Computed values

PET-OMAD-S (machine-learned potential) gives ZrSiC2 [Cm] a bulk modulus of 165 GPa.
PBEsol gives tetragonal Rb2KPdCl6 [I4/m] a bulk modulus of 20 GPa.
rev-vdW-DF2 predicts that GaBP2 [R3m] has a bulk modulus of 106 GPa.
PET-MAD-S 1.6 (machine-learned potential) gives orthorhombic Ba4SeTe3 [Cmmm] a bulk modulus of 32 GPa.
HISS predicts that trigonal Pb2CoZnO2Se2 [P3m1] (remark: not the ground state) has a bulk modulus of 68 GPa.
PBEsol predicts that orthorhombic CoNiAgIr [Pmm2] has a bulk modulus of 194 GPa.
PET-OMat-S (machine-learned potential) gives MnRhF6 [R-3] (remark: not the ground state) a bulk modulus of 21 GPa.
PBEsol gives orthorhombic BaBeSi [Pnma] a bulk modulus of 41 GPa.
PET-MAD-S 1.6 (machine-learned potential) gives hexagonal AuCoSe2 [P6_3/mmc] a bulk modulus of 91 GPa.
PBEsol gives ZnLaRu2Ge2 [P4mm] a bulk modulus of 97 GPa.
PET-MAD-S 1.6 (machine-learned potential) predicts that PtZn3 [P63/mmc] has a bulk modulus of 121 GPa.
rVV10 gives FeC2N2Se2 [C2/m] (remark: not the ground state) a bulk modulus of 24 GPa.
PBEsol gives orthorhombic TaTiB4 [Pmmm] (1 + 1 superlattice) a bulk modulus of 294 GPa.
HSE06 predicts that NbPtIr4 [F-43m] has a bulk modulus of 313 GPa.
HISS predicts that monoclinic Pb5SnTe6 [C2/m] has a bulk modulus of 44 GPa.
r2SCAN predicts that NbNi2Si2 [I4/mmm] has a bulk modulus of 209 GPa.
r2SCAN predicts that tetragonal Ru2CoAl3 [P4/mmm] has a bulk modulus of 211 GPa.
MACE-MPA-0+D3(BJ) (machine-learned potential) gives trigonal Sc2InGaO6 [P-3m1] a bulk modulus of 155 GPa.
GFN1-xTB (tight binding) predicts that trigonal Mo3SSe5 [P3m1] (remark: doubtful: it relaxed to a cell whose proportions differ from the given one's by over 8%) has a bulk modulus of 35 GPa.
MACE-MPA-0 (machine-learned potential) gives rhombohedral TiW6 [R-3m] a bulk modulus of 324 GPa.
HSE06 predicts that orthorhombic HfTiTa6Si4 [Amm2] has a bulk modulus of 212 GPa.
PET-OMat-S (machine-learned potential) predicts that hexagonal K4Na2PBi [P-6m2] has a bulk modulus of 14 GPa.
PBEsol predicts that LuLiSSe [R-3m] has a bulk modulus of 57 GPa.
SevenNet-l3i5 (machine-learned potential) predicts that tetragonal MgBeGe2As4 [I-4] has a bulk modulus of 57 GPa.